{"compound": "Sn4Pd", "space_group": "Ccce", "system": "r2SCAN-relaxed structure, c < a < b", "method": "LAK", "⟨vF⟩ [×10⁵ m/s]": 8.16}
{"compound": "SnIrZr", "space_group": "P-62c", "system": "geometry optimized at the r²SCAN level", "method": "r2SCAN+SOC", "⟨vF⟩ [×10⁵ m/s]": 2.35}